Calculated properties

* KNbO₃(010)/LaGaO₃(100): r2SCAN+rVV10 with HSE06 band edges valence-band offset (KNbO₃ minus LaGaO₃) -0.160 eV, conduction-band offset (KNbO₃ minus LaGaO₃) -2.37 eV